- amorphous InGaZnO4 of low density (5.24 g/cm³), O atom (bonded to 2 Ga and 1 Zn at 1.85 to 1.92 Å), defect-free, quenched sample 7: r2SCAN with semicore states (remark: such values missed their lab check; a learned potential made the glass) electric quadrupole coupling constant C_Q of the O-17 nucleus 4.75 MHz